Calculated properties

F_O in amorphous In-Zn oxide (In:Zn = 1:5) (site: O, original coordination: 4 Zn (1.95, 1.96, 1.96, 2.01 Å)) was studied in DFT (r2SCAN) (remark: a learned potential made the glass; not checked against measurements; one site in one model), where its ΔE_rxn of O vacancy filling (½F₂ reference, charge 0 → +1, E_F = E_C, negative when favored) equals -4.83 eV and its ΔE_rxn of O vacancy filling (½F₂ reference, charge +2 → +1, E_F = E_C, negative when favored) equals -3.75 eV.

N on O's site in amorphous InGaZnO4 (cooled at 270 K/ps) (at an O site originally bonded to Ga at 1.84 Å, Zn at 2.05 Å, In at 2.14 Å, Zn at 2.18 Å) was studied in HISS (remark: a learned potential made the glass; not checked against measurements, and a related check on crystals missed; one site in one model), where its ΔE_rxn of O vacancy filling (½N₂ reference, charge 0 → -1, E_F = E_C, negative when favored) equals -0.87 eV and its ΔE_rxn of O vacancy filling (½N₂ reference, charge +2 → -1, E_F = E_C, negative when favored) equals -2.60 eV.

Within HISS, N on O's site in amorphous In-Ga oxide (In:Ga = 1:5) (at an O site originally bonded to Ga at 1.80 Å, Ga at 1.85 Å, Ga at 1.95 Å) (remark: a learned potential made the glass; not checked against measurements, and a related check on crystals missed; one site in one model) is found to have a ΔE_rxn of O vacancy filling (½N₂ reference, charge 0 → -1, E_F = E_C, negative when favored) of -0.30 eV and a ΔE_rxn of O vacancy filling (½N₂ reference, charge +2 → -1, E_F = E_C, negative when favored) of -3.12 eV.

Within DFT (r2SCAN), Cl_O in amorphous In-Zn oxide (In:Zn = 1:2) (4-fold O site, pre-defect distances 1.96/2.03 Å to Zn and 2.06/2.46 Å to In) (remark: a learned potential made the glass; not checked against measurements; one site in one model; a lower form of another sort isn't counted) is found to have a ΔE_rxn of O vacancy filling (½Cl₂ reference, charge 0 → +1, E_F = E_C, negative when favored) of -1.82 eV and a ΔE_rxn of O vacancy filling (½Cl₂ reference, charge +2 → +1, E_F = E_C, negative when favored) of -3.43 eV.

Within HSE06 (relaxed in HSE06), F_O in amorphous In-Zn oxide (In:Zn = 5:1) (site: O, original coordination: 4 In (2.08, 2.13, 2.17, 2.27 Å)) (remark: a learned potential made the glass; not checked against measurements; one site in one model; includes a lasting rearrangement of the glass) is found to have a ΔE_rxn of O vacancy filling (½F₂ reference, charge 0 → +1, E_F = E_C, negative when favored) of -4.83 eV and a ΔE_rxn of O vacancy filling (½F₂ reference, charge +2 → +1, E_F = E_C, negative when favored) of -4.10 eV.

Within HISS, one N atom replacing one O atom in amorphous In-Ga-Zn oxide (In:Ga:Zn atomic ratio 1:1:4) (oxygen site, nearest neighbors in the defect-free cell: Ga 1.84 Å, Zn 1.99 Å, In 2.18 Å, Zn 2.25 Å) (remark: a learned potential made the glass; not checked against measurements, and a related check on crystals missed; one site in one model) is found to have a ΔE_rxn of O vacancy filling (½N₂ reference, charge 0 → -1, E_F = E_C, negative when favored) of -0.86 eV and a ΔE_rxn of O vacancy filling (½N₂ reference, charge +2 → -1, E_F = E_C, negative when favored) of -1.81 eV.

Cl on O's site in amorphous In-Ga-Zn oxide (In:Ga:Zn = 1:3:2) (at an O site originally bonded to Ga at 1.79 Å, Zn at 1.94 Å, Zn at 2.10 Å, In at 2.41 Å) was studied in HSE06 (relaxed in HSE06) (remark: a learned potential made the glass; not checked against measurements; one site in one model), where its ΔE_rxn of O vacancy filling (½Cl₂ reference, charge 0 → +1, E_F = E_C, negative when favored) equals -0.23 eV and its ΔE_rxn of O vacancy filling (½Cl₂ reference, charge +2 → +1, E_F = E_C, negative when favored) equals -1.92 eV.

Cl on O's site in amorphous Ga2O3 (at an O site originally bonded to Ga at 1.86 Å, Ga at 1.94 Å, Ga at 2.05 Å, Ga at 2.08 Å) was studied in HSE06 (relaxed in HSE06) (remark: a learned potential made the glass; not checked against measurements; one site in one model; includes a lasting rearrangement of the glass; a lower form of another sort isn't counted), where its ΔE_rxn of O vacancy filling (½Cl₂ reference, charge 0 → +1, E_F = E_C, negative when favored) equals -0.44 eV and its ΔE_rxn of O vacancy filling (½Cl₂ reference, charge +2 → +1, E_F = E_C, negative when favored) equals -1.70 eV.

Within HSE06 (relaxed in HSE06), one Cl atom replacing one O atom in amorphous In-Ga-Zn oxide (In:Ga:Zn atomic ratio 5:1:6) (site: O, original coordination: 4 Zn (1.91, 1.93, 1.94, 1.98 Å)) (remark: a learned potential made the glass; not checked against measurements; one site in one model) is found to have a ΔE_rxn of O vacancy filling (½Cl₂ reference, charge 0 → +1, E_F = E_C, negative when favored) of -1.57 eV and a ΔE_rxn of O vacancy filling (½Cl₂ reference, charge +2 → +1, E_F = E_C, negative when favored) of -1.82 eV.

Within DD-PBE0, F_O in amorphous In-Ga oxide (In:Ga = 1:1) (at the position of a host O atom formerly bound to In (2.05 Å), In (2.06 Å) and In (2.09 Å)) (remark: a learned potential made the glass; not checked against measurements; one site in one model) is found to have a ΔE_rxn of O vacancy filling (½F₂ reference, charge 0 → +1, E_F = E_C, negative when favored) of -3.47 eV and a ΔE_rxn of O vacancy filling (½F₂ reference, charge +2 → +1, E_F = E_C, negative when favored) of -5.53 eV.

F_O in amorphous Ga-Zn oxide (Ga:Zn = 1:1) (O site, d(Ga–O) = 1.84, 1.89 Å and d(Zn–O) = 1.91 Å in the defect-free cell) was studied in hybrid DFT (HSE06) (remark: a learned potential made the glass; not checked against measurements; one site in one model; includes a lasting rearrangement of the glass), where its ΔE_rxn of O vacancy filling (½F₂ reference, charge 0 → +1, E_F = E_C, negative when favored) equals -3.67 eV and its ΔE_rxn of O vacancy filling (½F₂ reference, charge +2 → +1, E_F = E_C, negative when favored) equals -5.11 eV.

Within DFT (r2SCAN), the O-site Cl dopant in a-In₂O₃ (site: O, original coordination: 4 In (2.05, 2.11, 2.20, 2.23 Å)) (remark: a learned potential made the glass; not checked against measurements; one site in one model) is found to have a ΔE_rxn of O vacancy filling (½Cl₂ reference, charge 0 → +1, E_F = E_C, negative when favored) of -1.67 eV and a ΔE_rxn of O vacancy filling (½Cl₂ reference, charge +2 → +1, E_F = E_C, negative when favored) of -1.15 eV.

Within DFT (r2SCAN), Cl on O's site in amorphous In-Ga-Zn oxide (In:Ga:Zn = 10:1:1) (at an O site originally bonded to In at 2.01 Å, In at 2.12 Å, In at 2.14 Å) (remark: a learned potential made the glass; not checked against measurements; one site in one model) is found to have a ΔE_rxn of O vacancy filling (½Cl₂ reference, charge 0 → +1, E_F = E_C, negative when favored) of -1.84 eV and a ΔE_rxn of O vacancy filling (½Cl₂ reference, charge +2 → +1, E_F = E_C, negative when favored) of -1.72 eV.

Within hybrid DFT (HSE06), F_O in amorphous In-Zn oxide (In:Zn = 1:3) (O site originally coordinated by three Zn at 1.98, 2.03 and 2.04 Å and one In at 2.06 Å) (remark: a learned potential made the glass; not checked against measurements; one site in one model) is found to have a ΔE_rxn of O vacancy filling (½F₂ reference, charge 0 → +1, E_F = E_C, negative when favored) of -4.59 eV and a ΔE_rxn of O vacancy filling (½F₂ reference, charge +2 → +1, E_F = E_C, negative when favored) of -3.95 eV.

one N atom replacing one O atom in amorphous In-Ga-Zn oxide (In:Ga:Zn atomic ratio 3:2:1) (4-fold O site, pre-defect distances 1.88/1.89 Å to Ga and 2.25/2.29 Å to In) was studied in DD-PBE0 (remark: a learned potential made the glass; not checked against measurements, and a related check on crystals missed; one site in one model), where its ΔE_rxn of O vacancy filling (½N₂ reference, charge 0 → -1, E_F = E_C, negative when favored) equals -0.33 eV and its ΔE_rxn of O vacancy filling (½N₂ reference, charge +2 → -1, E_F = E_C, negative when favored) equals -1.48 eV.

Within HSE06 (relaxed in HSE06), N_O in amorphous Ga-Zn oxide (Ga:Zn = 5:1) (at the position of a host O atom formerly bound to Ga (1.79 Å), Ga (1.88 Å) and Ga (1.91 Å)) (remark: a learned potential made the glass; not checked against measurements, and a related check on crystals missed; one site in one model) is found to have a ΔE_rxn of O vacancy filling (½N₂ reference, charge 0 → -1, E_F = E_C, negative when favored) of -0.32 eV.

Within hybrid DFT (HSE06), Cl on O's site in amorphous In-Ga-Zn oxide (In:Ga:Zn = 2:1:2) (at an O site originally bonded to Ga at 1.82 Å, In at 2.17 Å, In at 2.27 Å, In at 2.31 Å) (remark: a learned potential made the glass; not checked against measurements; one site in one model) is found to have a ΔE_rxn of O vacancy filling (½Cl₂ reference, charge 0 → +1, E_F = E_C, negative when favored) of -1.28 eV and a ΔE_rxn of O vacancy filling (½Cl₂ reference, charge +2 → +1, E_F = E_C, negative when favored) of -1.29 eV.

Within hybrid DFT (HSE06), N on O's site in amorphous In-Ga-Zn oxide (In:Ga:Zn = 1:2:1) (at an O site originally bonded to Zn at 1.87 Å, Zn at 1.91 Å, In at 1.99 Å) (remark: a learned potential made the glass; not checked against measurements, and a related check on crystals missed; one site in one model) is found to have a ΔE_rxn of O vacancy filling (½N₂ reference, charge 0 → -1, E_F = E_C, negative when favored) of 0.43 eV and a ΔE_rxn of O vacancy filling (½N₂ reference, charge +2 → -1, E_F = E_C, negative when favored) of -0.71 eV.

Within HSE06 (relaxed in HSE06), F_O in amorphous In-Zn oxide (In:Zn = 2:1) (site: O, original coordination: 4 In (2.13, 2.17, 2.18, 2.24 Å)) (remark: a learned potential made the glass; not checked against measurements; one site in one model; the glass itself moved as HSE06 relaxed it) is found to have a ΔE_rxn of O vacancy filling (½F₂ reference, charge +2 → +1, E_F = E_C, negative when favored) of -3.30 eV.

Within hybrid DFT (HSE06), F on O's site in amorphous Ga-Zn oxide (Ga:Zn = 1:2) (at an O site originally bonded to Zn at 1.96 Å, Zn at 1.97 Å, Zn at 1.99 Å, Zn at 2.00 Å) (remark: a learned potential made the glass; not checked against measurements; one site in one model) is found to have a ΔE_rxn of O vacancy filling (½F₂ reference, charge 0 → +1, E_F = E_C, negative when favored) of -4.07 eV and a ΔE_rxn of O vacancy filling (½F₂ reference, charge +2 → +1, E_F = E_C, negative when favored) of -4.96 eV.

Within hybrid DFT (HSE06), Cl_O in amorphous In-Ga oxide (In:Ga = 2:1) (mean value over the sites) (remark: a learned potential made the glass; not checked against measurements; only 4 of 8 sites gave a value; the sites that gave a value needn't be typical) is found to have a ΔE_rxn of O vacancy filling (½Cl₂ reference, charge 0 → +1, E_F = E_C, negative when favored) of -1.80 eV and a ΔE_rxn of O vacancy filling (½Cl₂ reference, charge +2 → +1, E_F = E_C, negative when favored) of -1.00 eV.

one F atom replacing one O atom in amorphous In-Ga-Zn oxide (In:Ga:Zn atomic ratio 3:1:2) (O site, d(Zn–O) = 1.93, 1.94 Å and d(In–O) = 2.05 Å in the defect-free cell) was studied in DFT (r2SCAN) (remark: a learned potential made the glass; not checked against measurements; one site in one model), where its ΔE_rxn of O vacancy filling (½F₂ reference, charge 0 → +1, E_F = E_C, negative when favored) equals -4.67 eV and its ΔE_rxn of O vacancy filling (½F₂ reference, charge +2 → +1, E_F = E_C, negative when favored) equals -4.63 eV.

N_O in amorphous In-Zn oxide (In:Zn = 1:1) (O site, d(Zn–O) = 1.86, 1.88 Å and d(In–O) = 2.07 Å in the defect-free cell) was studied in DD-PBE0 (remark: a learned potential made the glass; not checked against measurements, and a related check on crystals missed; one site in one model), where its ΔE_rxn of O vacancy filling (½N₂ reference, charge 0 → -1, E_F = E_C, negative when favored) equals 0.75 eV and its ΔE_rxn of O vacancy filling (½N₂ reference, charge +2 → -1, E_F = E_C, negative when favored) equals -0.67 eV.

F_O in amorphous Ga-Zn oxide (Ga:Zn = 2:1) (4-fold O site, pre-defect distances 1.85/2.03 Å to Ga and 2.12/2.15 Å to Zn) was studied in DFT (r2SCAN) (remark: a learned potential made the glass; not checked against measurements; one site in one model), where its ΔE_rxn of O vacancy filling (½F₂ reference, charge 0 → +1, E_F = E_C, negative when favored) equals -4.62 eV and its ΔE_rxn of O vacancy filling (½F₂ reference, charge +2 → +1, E_F = E_C, negative when favored) equals -4.84 eV.